| Crystal | Case | Method | Remark | Result |
|---|---|---|---|---|
| the reaction CH2C(CH)O* → CH2CCH* + O* on Si-terminated NiSi2(111) | - | harmonic transition-state theory on r²SCAN+rVV10//rev-vdW-DF2 | the same calculation in rev-vdW-DF2 missed its lab check on barriers | log10 of the forward rate constant in s⁻¹ (200 °C) 1.1; log10 of the forward rate constant in s⁻¹ (300 °C) 3.3; log10 of the forward rate constant in s⁻¹ (400 °C) 4.9; log10 of the backward rate constant in s⁻¹ (300 °C, per site at unit coverages) 6.7 |
| the reaction cyclo[C(CHC)CHCHCHCH]* → CHCHCHCHCCHC* on Ir(111) | - | harmonic transition-state theory on rev-vdW-DF2 | this method missed its lab check on barriers | log10 of the forward rate constant in s⁻¹ (200 °C) 0.5; log10 of the forward rate constant in s⁻¹ (300 °C) 2.7; log10 of the forward rate constant in s⁻¹ (400 °C) 4.3; log10 of the backward rate constant in s⁻¹ (300 °C) 2.8 |
| *Mo(NH₂)F₄ → *MoF₄ + *NH₂ on β-Mo₂N(001) (Mo/N-terminated) | - | harmonic transition-state theory on RPBE//rev-vdW-DF2 | the program warned about an electronic state | log10 of the forward rate constant in s⁻¹ (200 °C) 2.1; log10 of the forward rate constant in s⁻¹ (300 °C) 4.1; log10 of the forward rate constant in s⁻¹ (400 °C) 5.4; log10 of the backward rate constant in s⁻¹ (300 °C, per site at unit coverages) 6.5 |
| surface reaction CHCHC_ads → CHC_ads + CH_ads over Ru(0001) | - | harmonic transition-state theory on RPBE//rev-vdW-DF2 | - | log10 of the forward rate constant in s⁻¹ (200 °C) 4.1; log10 of the forward rate constant in s⁻¹ (300 °C) 5.8; log10 of the forward rate constant in s⁻¹ (400 °C) 6.9; log10 of the backward rate constant in s⁻¹ (300 °C, per site at unit coverages) 2.5 |
| reaction TaBr₅* + AlCl₂* → TaBr₄* + AlBrCl₂* on the Al-terminated Al₃Ta(110) surface | - | harmonic transition-state theory on rev-vdW-DF2 | this method missed its lab check on barriers; further bonds break past the saddle | log10 of the forward rate constant in s⁻¹ (200 °C, per site at unit coverages) 12.4; log10 of the forward rate constant in s⁻¹ (300 °C, per site at unit coverages) 12.4; log10 of the forward rate constant in s⁻¹ (400 °C, per site at unit coverages) 12.4; log10 of the backward rate constant in s⁻¹ (300 °C, per site at unit coverages) -1.1 |
| the reaction MoO(OH)Br2* + H* → MoOBr2* + H2O* on Si-terminated Mo3Si(110) | - | harmonic transition-state theory on r²SCAN+rVV10//rev-vdW-DF2 | the same calculation in rev-vdW-DF2 missed its lab check on barriers | log10 of the forward rate constant in s⁻¹ (200 °C, per site at unit coverages) -3.2; log10 of the forward rate constant in s⁻¹ (300 °C, per site at unit coverages) -0.2; log10 of the forward rate constant in s⁻¹ (400 °C, per site at unit coverages) 1.9; log10 of the backward rate constant in s⁻¹ (300 °C, per site at unit coverages) 1.9 |
| H-elimination step cyclo[CH(CH₂CH₃)CH₂CH₂CH₂CH₂]* → cyclo[C(CH₂CH₃)CH₂CH₂CH₂CH₂]* + H* on an Mo(110) slab | - | harmonic transition-state theory on optB88-vdW//rev-vdW-DF2 | the same calculation in rev-vdW-DF2 missed its lab check on barriers | log10 of the forward rate constant in s⁻¹ (200 °C) 3.8; log10 of the forward rate constant in s⁻¹ (300 °C) 5.2; log10 of the forward rate constant in s⁻¹ (400 °C) 6.2; log10 of the backward rate constant in s⁻¹ (300 °C, per site at unit coverages) 4.4; log10 of the reaction probability per collision from the gas (300 °C) -3.8 |
| reaction Rh(CH2CHCHCH2)(Cp)* + O* → Rh(cyclo[CCHCHCHCH])(CH2CHCHCH2)* + OH* on Rh(111) | - | harmonic transition-state theory on rev-vdW-DF2 | this method missed its lab check on barriers | log10 of the forward rate constant in s⁻¹ (200 °C, per site at unit coverages) 0.7; log10 of the forward rate constant in s⁻¹ (300 °C, per site at unit coverages) 2.8; log10 of the forward rate constant in s⁻¹ (400 °C, per site at unit coverages) 4.3; log10 of the backward rate constant in s⁻¹ (300 °C, per site at unit coverages) -2.2 |
| reaction CH₃C* → CH₃* + C* on the Si-terminated tetragonal WSi₂(112) surface | - | harmonic transition-state theory on optB88-vdW//rev-vdW-DF2 | the same calculation in rev-vdW-DF2 missed its lab check on barriers | log10 of the forward rate constant in s⁻¹ (200 °C) -10.2; log10 of the forward rate constant in s⁻¹ (300 °C) -6.1; log10 of the forward rate constant in s⁻¹ (400 °C) -3.1 |
| Al(acac)I* + I* formation from Al(acac)I2* at the Al/Ni-terminated (110) facet of NiAl | acac: acetylacetonate | harmonic transition-state theory on optB88-vdW//rev-vdW-DF2 | the same calculation in rev-vdW-DF2 missed its lab check on barriers | log10 of the forward rate constant in s⁻¹ (200 °C) 10.2; log10 of the forward rate constant in s⁻¹ (300 °C) 10.6; log10 of the forward rate constant in s⁻¹ (400 °C) 10.9; log10 of the backward rate constant in s⁻¹ (300 °C, per site at unit coverages) -0.2; log10 of the reaction probability per collision from the gas (300 °C) -0.7 |
| the reaction TiI4* → TiI3* + I* on Si-terminated C54-TiSi2(111) | - | harmonic transition-state theory on r²SCAN+rVV10//rev-vdW-DF2 | the same calculation in rev-vdW-DF2 missed its lab check on barriers; the saddle has no imaginary mode on a rigid slab; the saddle is mainly another motion than the bond's breaking | log10 of the forward rate constant in s⁻¹ (200 °C) 11.5; log10 of the forward rate constant in s⁻¹ (300 °C) 11.7; log10 of the forward rate constant in s⁻¹ (400 °C) 11.8; log10 of the backward rate constant in s⁻¹ (300 °C, per site at unit coverages) 4.3; log10 of the reaction probability per collision from the gas (300 °C) 0.0 |
| surface reaction Ni(CO)₄(a) → Ni(CO)₃(a) + CO(a) on NiSi(010) terminated by both Ni and Si atoms (cell with b < a < c) | - | harmonic transition-state theory on RPBE//rev-vdW-DF2 | it probably has a faster way to split | log10 of the forward rate constant in s⁻¹ (200 °C) 10.7; log10 of the forward rate constant in s⁻¹ (300 °C) 11.1; log10 of the forward rate constant in s⁻¹ (400 °C) 11.3; log10 of the backward rate constant in s⁻¹ (300 °C, per site at unit coverages) 0.9; log10 of the reaction probability per collision from the gas (300 °C) -7.7 |
| the reaction Al(CH3)2Cl* + ScCl3* → Al(CH3)2Cl2* + ScCl2* on Al/Sc-terminated Al3Sc(111) | - | harmonic transition-state theory on r²SCAN+rVV10//rev-vdW-DF2 | the same calculation in rev-vdW-DF2 missed its lab check on barriers; only an estimate, as no saddle converged | log10 of the forward rate constant in s⁻¹ (200 °C, per site at unit coverages) -0.1; log10 of the forward rate constant in s⁻¹ (300 °C, per site at unit coverages) 2.1; log10 of the forward rate constant in s⁻¹ (400 °C, per site at unit coverages) 3.7; log10 of the backward rate constant in s⁻¹ (300 °C, per site at unit coverages) 11.1 |
| the reaction SiI2N(C(CH3)(NCH(CH3)2))(CH(CH3)2)* → SiIN(C(CH3)(NCH(CH3)2))(CH(CH3)2)* + I* on Ni-terminated δ-Ni2Si(100) (axes b < a < c) | - | harmonic transition-state theory on rev-vdW-DF2 | this method missed its lab check on barriers | log10 of the forward rate constant in s⁻¹ (200 °C) 9.9; log10 of the forward rate constant in s⁻¹ (300 °C) 10.3; log10 of the forward rate constant in s⁻¹ (400 °C) 10.6; log10 of the backward rate constant in s⁻¹ (300 °C, per site at unit coverages) -0.3 |
| chlorine transfer from adsorbed SiCl₃F to the Si-terminated (10-11) surface of hexagonal MoSi₂ to form adsorbed SiCl₂F | - | harmonic transition-state theory on RPBE//rev-vdW-DF2 | the reactant is unbound in this method, so this means little | log10 of the forward rate constant in s⁻¹ (200 °C) 1.6; log10 of the forward rate constant in s⁻¹ (300 °C) 3.4; log10 of the forward rate constant in s⁻¹ (400 °C) 4.7 |
| scission of SiF₂I* into SiF₂* and I* on Si-terminated MnP-type RhSi(011) (cell axes ordered b < a < c) | - | harmonic transition-state theory on RPBE//rev-vdW-DF2 | the saddle has no imaginary mode on a rigid slab | log10 of the forward rate constant in s⁻¹ (200 °C) 12.2; log10 of the forward rate constant in s⁻¹ (300 °C) 12.2; log10 of the forward rate constant in s⁻¹ (400 °C) 12.2; log10 of the backward rate constant in s⁻¹ (300 °C, per site at unit coverages) 9.5 |
| reaction AlCl* + H* → Al* + HCl* on Al-terminated γ-TiAl(110) | - | harmonic transition-state theory on RPBE//rev-vdW-DF2 | - | log10 of the forward rate constant in s⁻¹ (200 °C, per site at unit coverages) -14.0; log10 of the forward rate constant in s⁻¹ (300 °C, per site at unit coverages) -9.2; log10 of the forward rate constant in s⁻¹ (400 °C, per site at unit coverages) -5.8; log10 of the backward rate constant in s⁻¹ (300 °C, per site at unit coverages) 10.1 |
| surface decomposition of CH₃C(O)CHC(CH)O* to CH₃C(O)CHC(C)O* + H* on the Si termination of CoSi₂(111) | - | harmonic transition-state theory on RPBE//rev-vdW-DF2 | the surface itself rearranges | log10 of the forward rate constant in s⁻¹ (200 °C) 5.2; log10 of the forward rate constant in s⁻¹ (300 °C) 6.6; log10 of the forward rate constant in s⁻¹ (400 °C) 7.6; log10 of the backward rate constant in s⁻¹ (300 °C, per site at unit coverages) 6.7 |
| the reaction CHOH* → HCO* + H* on Cu(111) | - | harmonic transition-state theory on RPBE//rev-vdW-DF2 | - | log10 of the forward rate constant in s⁻¹ (200 °C) 7.7; log10 of the forward rate constant in s⁻¹ (300 °C) 8.6; log10 of the forward rate constant in s⁻¹ (400 °C) 9.3; log10 of the backward rate constant in s⁻¹ (300 °C, per site at unit coverages) 6.4 |
| surface reaction CH₃CH₂OH* + O* ⟶ CH₃CH₂O* + OH* on the W(110) slab | - | harmonic transition-state theory on rev-vdW-DF2 | this method missed its lab check on barriers; a lower minimum lies just before the saddle | log10 of the forward rate constant in s⁻¹ (200 °C, per site at unit coverages) 10.5; log10 of the forward rate constant in s⁻¹ (300 °C, per site at unit coverages) 10.8; log10 of the forward rate constant in s⁻¹ (400 °C, per site at unit coverages) 11.0 |
| cyclo[CH₂CH₂CH₂CH₂CH₂CH₂CH₂CH₂](ads) → cyclo[CH₂CH₂CH₂CH₂CH₂CH₂CH₂CH](ads) + H(ads) on the Al-terminated (001) surface of θ-CuAl₂ | - | harmonic transition-state theory on RPBE//rev-vdW-DF2 | the reactant is unbound in this method, so this means little | log10 of the forward rate constant in s⁻¹ (200 °C) -3.8; log10 of the forward rate constant in s⁻¹ (300 °C) -1.0; log10 of the forward rate constant in s⁻¹ (400 °C) 1.0 |
| reaction Co(iPr-amd)* + H* → Co* + HiPr-amd* on Al/Co-terminated CoAl(110) | HiPr-amd: N,N'-diisopropylacetamidine, iPr-amd: N,N'-diisopropylacetamidinate | harmonic transition-state theory on optB88-vdW//rev-vdW-DF2 | the same calculation in rev-vdW-DF2 missed its lab check on barriers; the program warned about an electronic state; the saddle is only one stage's, and another may be higher; DFT didn't follow the whole path | log10 of the forward rate constant in s⁻¹ (200 °C, per site at unit coverages) -2.5; log10 of the forward rate constant in s⁻¹ (300 °C, per site at unit coverages) 0.4; log10 of the forward rate constant in s⁻¹ (400 °C, per site at unit coverages) 2.3; log10 of the backward rate constant in s⁻¹ (300 °C, per site at unit coverages) 8.7 |
| CH₂OH(ads) → HCHO(ads) + H(ads) on HfN(100) with mixed Hf/N termination | - | harmonic transition-state theory on optB88-vdW//rev-vdW-DF2 | the same calculation in rev-vdW-DF2 missed its lab check on barriers; the program warned about an electronic state | log10 of the forward rate constant in s⁻¹ (200 °C) 6.1; log10 of the forward rate constant in s⁻¹ (300 °C) 7.2; log10 of the forward rate constant in s⁻¹ (400 °C) 7.9; log10 of the backward rate constant in s⁻¹ (300 °C, per site at unit coverages) -2.6 |